With DFT (r2SCAN), we obtain for amorphous In64W20Zn16 oxide (remark: a learned potential made the glass) a static dielectric constant ε0 of 18.906.
With DFT (r2SCAN), we obtain for melt-quenched amorphous 80.2HfO2–13.2Y2O3–6.6Lu2O3 (mol%) (remark: a learned potential made the glass) a static dielectric constant ε0 of 18.219.
Calculations on amorphous Zr73Hf27 oxynitride with 49% N with DFT (r2SCAN) (remark: a learned potential made the glass) yield a static dielectric constant ε0 of 28.731.
Calculations on melt-quenched amorphous 48.8SnO2–22Ga2O3–29.3ZnO (mol%) with DFT (r2SCAN) (remark: a learned potential made the glass) yield a static dielectric constant ε0 of 13.035.
Calculations on melt-quenched amorphous Si0.95Y0.05O0.267N1.139 with DFT (r2SCAN) (remark: a learned potential made the glass) yield a static dielectric constant ε0 of 8.569.
With DFT (r2SCAN), we obtain for melt-quenched amorphous Si0.58Mg0.34Ca0.08O1.072N0.339 (remark: a learned potential made the glass) a static dielectric constant ε0 of 7.716.
With DFT (r2SCAN), we obtain for amorphous Zn57In29Ga14 oxide (remark: a learned potential made the glass) a static dielectric constant ε0 of 13.817.
Calculations on melt-quenched amorphous 90.5In2O3–9.5GeO2 (mol%) with DFT (r2SCAN) (remark: a learned potential made the glass) yield a static dielectric constant ε0 of 15.626.
Calculations on melt-quenched amorphous 40.8Al2O3–42.3SiO2–16.9HfO2 (mol%) with DFT (r2SCAN) (remark: a learned potential made the glass) yield a static dielectric constant ε0 of 8.098.
Calculations on melt-quenched amorphous 82.3SnO2–13.5WO3–4.2Ga2O3 (mol%) with DFT (r2SCAN) (remark: a learned potential made the glass) yield a static dielectric constant ε0 of 13.348.
With DFT (r2SCAN), we obtain for melt-quenched amorphous As30Se59Te11 (remark: a learned potential made the glass) a static dielectric constant ε0 of 13.315.
Calculations on amorphous Ge31Ga9Se33Te27 with DFT (r2SCAN) (remark: a learned potential made the glass) yield a static dielectric constant ε0 of 19.077.
Calculations on melt-quenched amorphous 54.8Ga2O3–19.1Al2O3–26.1ZnO (mol%) with DFT (r2SCAN) (remark: a learned potential made the glass) yield a static dielectric constant ε0 of 10.820.
With DFT (r2SCAN), we obtain for amorphous Hf40Al31Ta29 oxide (remark: a learned potential made the glass) a static dielectric constant ε0 of 15.571.
Calculations on melt-quenched amorphous Sb5Se95 with DFT (r2SCAN) (remark: a learned potential made the glass) yield a static dielectric constant ε0 of 9.170.
With DFT (r2SCAN), we obtain for melt-quenched amorphous 43.9La2O3–18.7Al2O3–26SrO–11.4SiO2 (mol%) (remark: a learned potential made the glass) a static dielectric constant ε0 of 19.808.
With DFT (r2SCAN), we obtain for melt-quenched amorphous 40.8In2O3–43.7SnO2–8.5SiO2–7WO3 (mol%) (remark: a learned potential made the glass) a static dielectric constant ε0 of 16.554.
With DFT (r2SCAN), we obtain for melt-quenched amorphous 64TiO2–36ZrO2 (mol%) (remark: a learned potential made the glass) a static dielectric constant ε0 of 28.389.
Calculations on melt-quenched amorphous 48.4Al2O3–36.1SiO2–15.6La2O3 (mol%) with DFT (r2SCAN) (remark: a learned potential made the glass) yield a static dielectric constant ε0 of 10.762.
With r2SCAN+rVV10, we obtain for melt-quenched amorphous Ge23Se39Te38 (remark: a learned potential made the glass) a static dielectric constant ε0 of 14.6.
Calculations on melt-quenched amorphous 34.4In2O3–43.8SnO2–16.4Al2O3–5.5Ga2O3 (mol%) with DFT (r2SCAN) (remark: a learned potential made the glass) yield a static dielectric constant ε0 of 14.046.
Calculations on melt-quenched amorphous 78.9SiO2–11.1Al2O3–10MgO (mol%) with DFT (r2SCAN) (remark: a learned potential made the glass) yield a static dielectric constant ε0 of 4.670.
With DFT (r2SCAN), we obtain for melt-quenched amorphous 66.3HfO2–23.2BaO–10.5La2O3 (mol%) (remark: a learned potential made the glass) a static dielectric constant ε0 of 17.760.
With DFT (r2SCAN), we obtain for melt-quenched amorphous 41.8Al2O3–58.2MgO (mol%) (remark: a learned potential made the glass) a static dielectric constant ε0 of 9.551.
With DFT (r2SCAN), we obtain for amorphous Sb31Ge5Te41S23 (remark: a learned potential made the glass) a static dielectric constant ε0 of 35.177.
Calculations on melt-quenched amorphous 65SnO2–21HfO2–14GeO2 (mol%) with DFT (r2SCAN) (remark: a learned potential made the glass) yield a static dielectric constant ε0 of 14.828.
Calculations on melt-quenched amorphous 57ZrO2–43MgO (mol%) with DFT (r2SCAN) (remark: a learned potential made the glass) yield a static dielectric constant ε0 of 18.167.
Calculations on melt-quenched amorphous Si0.63La0.2Ca0.17O0.611N0.746 with DFT (r2SCAN) (remark: a learned potential made the glass) yield a static dielectric constant ε0 of 12.897.
Calculations on amorphous Hf74Si18Al8 oxide with DFT (r2SCAN) (remark: a learned potential made the glass) yield a static dielectric constant ε0 of 13.294.
Calculations on melt-quenched amorphous 79.8HfO2–12.4Al2O3–7.9TiO2 (mol%) with DFT (r2SCAN) (remark: a learned potential made the glass) yield a static dielectric constant ε0 of 17.048.
With DFT (r2SCAN), we obtain for amorphous Ta42Hf37Si21 oxide (remark: a learned potential made the glass) a static dielectric constant ε0 of 12.713.
Calculations on amorphous Ge44Se36S20 with DFT (r2SCAN) (remark: a learned potential made the glass) yield a static dielectric constant ε0 of 14.356.